r2SCAN meta-GGA run on intermetallic MgHf (space group P-3m1) finished: states at the Fermi level per eV per atom of its element (Hf 5d) = 0.60
r2SCAN meta-GGA run on intermetallic Rh2CrSn (space group P4/mmm) finished: states at the Fermi level per eV per atom of its element (Rh 4d) = 0.60, states at the Fermi level per eV per atom of its element (Cr 3d) = 0.59, states at the Fermi level per eV per atom of its element (Sn 5s) = 0.12, states at the Fermi level per eV per atom of its element (Sn 5p) = 0.075
r2SCAN meta-GGA run on Zr4Rh3Ir (space group I4/mmm) finished: states at the Fermi level per eV per atom of its element (Zr 4d) = 0.81, states at the Fermi level per eV per atom of its element (Rh 4d) = 0.66, states at the Fermi level per eV per atom of its element (Ir 5d) = 0.52
r2SCAN meta-GGA run on MAB phase Mo2AlB2 (space group Cmmm) finished: states at the Fermi level per eV per atom of its element (Mo 4d) = 0.76, states at the Fermi level per eV per atom of its element (Al 3p) = 0.073, states at the Fermi level per eV per atom of its element (B 2p) = 0.091
r2SCAN meta-GGA run on yttrium chromium silver carbide Y2CrAgC (space group P4/mmm) finished: states at the Fermi level per eV per atom of its element (Y 4d) = 0.46, states at the Fermi level per eV per atom of its element (Cr 3d) = 0.31, states at the Fermi level per eV per atom of its element (Ag 4d) = 0.049, states at the Fermi level per eV per atom of its element (C 2p) = 0.077
r2SCAN meta-GGA run on intermetallic V2WMn3 (space group P4/mmm) finished: states at the Fermi level per eV per atom of its element (V 3d) = 0.43, states at the Fermi level per eV per atom of its element (W 5d) = 0.99, states at the Fermi level per eV per atom of its element (Mn 3d) = 0.52
r2SCAN meta-GGA run on C15 Laves phase TaV2 finished: states at the Fermi level per eV per atom of its element (Ta 5d) = 1.12, states at the Fermi level per eV per atom of its element (V 3d) = 1.52
r2SCAN+rVV10 run on CdI2-type rhodium ditelluride finished: states at the Fermi level per eV per atom of its element (Rh 4d) = 0.36, states at the Fermi level per eV per atom of its element (Te 5s) = 0.015, states at the Fermi level per eV per atom of its element (Te 5p) = 0.57
r2SCAN+rVV10 run on thallium neptunium tin telluride Tl3NpSn2Te6 (space group C2/m) finished: states at the Fermi level per eV per atom of its element (Te 5s) = 0.009, states at the Fermi level per eV per atom of its element (Te 5p) = 0.56
r2SCAN meta-GGA run on sodium manganese titanium selenide Na3Mn2TiSe6 (space group C2/m) finished: states at the Fermi level per eV per atom of its element (Mn 3d) = 0.39, states at the Fermi level per eV per atom of its element (Ti 3d) = 0.37, states at the Fermi level per eV per atom of its element (Se 4p) = 0.40
r2SCAN+U run on chromium molybdenum fluoride Cr2MoF8 (space group C2/m) finished: states at the Fermi level per eV per atom of its element (Cr 3d) = 0.41, states at the Fermi level per eV per atom of its element (Mo 4d) = 0.007, states at the Fermi level per eV per atom of its element (F 2p) = 0.019
r2SCAN meta-GGA run on FePt12Al3 (space group P4/mmm) finished: states at the Fermi level per eV per atom of its element (Fe 3d) = 0.35, states at the Fermi level per eV per atom of its element (Pt 5d) = 0.78, states at the Fermi level per eV per atom of its element (Al 3p) = 0.11
r2SCAN meta-GGA run on VRu3Ga2 (space group P4/mmm) finished: states at the Fermi level per eV per atom of its element (V 3d) = 0.36, states at the Fermi level per eV per atom of its element (Ru 4d) = 0.53, states at the Fermi level per eV per atom of its element (Ga 4s) = 0.006, states at the Fermi level per eV per atom of its element (Ga 4p) = 0.10
r2SCAN+rVV10 run on bismuth nickel telluride BiNi2Te3 (space group R-3m) finished: states at the Fermi level per eV per atom of its element (Bi 6s) = 0.010, states at the Fermi level per eV per atom of its element (Bi 6p) = 0.69, states at the Fermi level per eV per atom of its element (Ni 3d) = 0.37, states at the Fermi level per eV per atom of its element (Te 5s) = 0.017, states at the Fermi level per eV per atom of its element (Te 5p) = 0.37
r2SCAN+rVV10 run on PdSeS (space group P3m1) finished: states at the Fermi level per eV per atom of its element (Pd 4d) = 0.30, states at the Fermi level per eV per atom of its element (Se 4p) = 0.37, states at the Fermi level per eV per atom of its element (S 3p) = 0.29
r2SCAN meta-GGA run on intermetallic MgRh4 (space group I4/m) finished: states at the Fermi level per eV per atom of its element (Rh 4d) = 1.06